Task: estimate the r²SCAN result for La4PdS7 (C2/m).
Answer: reflectance (450 nm) 28 %, reflectance (550 nm) 24 %, reflectance (633 nm) 23 % and reflectance (650 nm) 23 %

Q: What does r²SCAN give for L21 Ru2FeSi?
A: The reflectance (450 nm) is 60 %, the reflectance (550 nm) is 54 %, the reflectance (633 nm) is 54 % and the reflectance (650 nm) is 54 %.

Q: What does r²SCAN give for ScGa (Cmmm)?
A: The reflectance (450 nm) is 54 %, the reflectance (550 nm) is 51 %, the reflectance (633 nm) is 48 % and the reflectance (650 nm) is 48 %.

Q: What does r²SCAN give for Ta2Nb9 (C2/m)?
A: The reflectance (450 nm) is 55 %, the reflectance (550 nm) is 51 %, the reflectance (633 nm) is 52 % and the reflectance (650 nm) is 53 %.